DFT results

PBEsol predicts that W_Si in K2NiF4-type Ca2SiO4 (sublattice concentration 1/5) has a computed widest gap near the Fermi level of 2.940 eV and a computed gap between filled and empty levels of 0.000 eV.
HSE06 predicts that neutral V_Sb in HfRh6Sb (space group P4/mmm, no. 123) (32-atom cell, chemical potentials of the pure elements) (remark: doubtful: it includes the strain energy of another functional's geometry) has a formation energy of 4.65 eV.